According to r²SCAN+rVV10, the SrZn2P2 (0001)/La2TiO5 (001) interface has a work of separation W_sep of 0.94 J/m^2, a smallest cross-interface atomic separation of 1.91 Å and an interface dipole Δ of 1.85 eV. At the r²SCAN+rVV10 level, the TbMg (111)/ZrNi3 (0001) interface shows a work of separation W_sep of 3.38 J/m^2, a smallest cross-interface atomic separation of 2.65 Å and a Φ(TbMg) − Φ(ZrNi3) of -2.03 eV. According to r²SCAN+rVV10, the Fe2P-structured Pd2Si (11−21)–Ti (0001) interface (remark: this method failed its lab check) has a work of separation W_sep of 4.29 J/m^2, an adhesion work (no more than twice the surface energy of the metal) of 4.29 J/m^2 and a contact angle (CA) of 39 degrees. At the r²SCAN+rVV10 level, the cubic GeTe (100)/Ba3TiS5 (001) interface shows a work of separation W_sep of 0.72 J/m^2, a smallest cross-interface atomic separation of 2.24 Å and an interface dipole Δ of 1.62 eV.